Cs₂CuAgO₂ (space group Fmmm) by r²SCAN => computed band gap 1.49 eV
Zr₂PtGe, film with its surfaces parallel to the (010) planes, about 8 Å thick (on the ordered crystal's own axes) by HSE06 => computed band gap 0.00 eV
(1 0 0) Ti₂RuNiGe₂ surface (space group Pmn2₁), 7.6 Å film by HSE06 => computed band gap 0.00 eV
(1 1 0) NbPdGa surface (space group I4mm), 10.2 Å film by HISS => computed band gap 0.00 eV
(0 0 1) scheelite-type CsTcO₄ surface, 13.9 Å film by PBEsol => computed band gap 3.60 eV
(1 0 0) Si₄C₃Ge surface (space group Pmn2₁), 8.0 Å film by LDA => computed band gap 0.27 eV
CaFePN (space group P4/nmm) by vdW-DF-cx => computed band gap 0.00 eV
Sc2InN3 (space group Pmmn), (010) surface, 9.1 Å film by HSEsol => computed band gap 2.11 eV
Hf₃Si₂ (space group P4/mbm) by HSE06 => computed band gap 0.00 eV
(1 0 0) ordered W₀.₇₅Mo₀.₂₅ surface (space group P4/nmm), 6.3 Å film by HSE06 => computed band gap 0.00 eV
HfTa₅Mo₄ (space group P4/mmm) by HISS => computed band gap 0.00 eV
CaAu₂Al (space group Pnma) by HSE06 => computed band gap 0.00 eV
Ca2Bi2SbPO8 (space group Cm) by HSE06 => computed band gap 3.17 eV
(0 1 0) Fe₅Ni₆Cu surface (space group Cmmm), 15.8 Å film by r²SCAN => computed band gap 0.00 eV
V₂Fe (space group P3̄m1) by BEEF-vdW => computed band gap 0.00 eV
(1 1 0) CaSn₂S₃ surface (space group I4/mmm), 8.6 Å film by HSEsol => computed band gap 1.10 eV
(0 0 1) Ca₂BiF surface (space group P2₁/c), 3.4 Å film by r2SCAN+SOC => computed band gap 1.09 eV
(112̄0) PtNiO₂ surface (space group R3̄m), 4.3 Å film by HSE06 (remark: not the ground state) => computed band gap 0.00 eV
(1 0 0) Zr₈Au surface (space group I4/mmm), 4.8 Å film by r2SCAN+SOC => computed band gap 0.00 eV
Ga5As2Sb3 (space group I-4m2), (100) surface, 8.4 Å film by HSE06 => computed band gap 1.08 eV
YAgAl (space group P-62m), (10-10) surface, 12.4 Å film by vdW-DF3-opt2 => computed band gap 0.00 eV
SrCaScAgTe₄ (space group P2/m) by PBE0 => computed band gap 1.75 eV
(0 1 0) ZrWMoN₂ surface (space group Cc), 7.8 Å film by HSE06 => computed band gap 0.00 eV
Zn₂WO₄ (space group C2/c) by WC => computed band gap 1.25 eV
Mg₃Pt₇, film with its surfaces parallel to the (100) planes, about 14 Å thick ({110} on the underlying cubic axes), with Cd for the outermost Mg by HSE06 => computed band gap 0.00 eV
(1 1 0) TiPdCuIn surface (space group F4̄3m), 8.9 Å film by HSE06 => computed band gap 0.00 eV
(1 0 0) Mg₂AgAlS₄ surface (space group I4̄2m), 11.3 Å film by r²SCAN => computed band gap 2.00 eV
(112̄0) ordered Hg₀.₂Zn₀.₈Se₀.₄Te₀.₆ surface (space group R3m), 8.5 Å film by HISS => computed band gap 2.50 eV
(0 0 1) MoGe₂O₆ surface (space group C2/c), 10.6 Å film by HSEsol => computed band gap 1.94 eV
Cu₅Sb, film with its surfaces parallel to the (010) planes, about 8 Å thick, with Bi for the outermost Sb by HSE06 => computed band gap 0.00 eV
(112̄0) Zr₂GaC surface (space group P6₃/mmc), 8.2 Å film by PBEsol => computed band gap 0.00 eV
(1 1 0) ordered Cd₀.₅Zn₀.₅S surface (space group Pmc2₁), 6.8 Å film by HISS => computed band gap 3.41 eV